1. bixbyite Sc2O3, N_i migration, path: the lowest for long-range travel, charge +3: HSE06 (remark: a rival form or path lies close; not checked against measurements) activation volume for migration (positive when the barrier increases with pressure) -2.7 Å^3, dE_m/dε for in-plane biaxial strain, (001) plane (ε > 0 in tension, min. over orientations) 22 meV/%, dE_m/dε for in-plane biaxial strain, (001) plane (ε > 0 in tension, max. over orientations) 46 meV/%, smallest signed change in migration barrier per unit tensile strain over all orientations, uniaxial stress along [110] -40 meV/%, upper limit over orientations of the slope of hopping barrier versus tensile strain, uniaxial loading along [110] 67 meV/%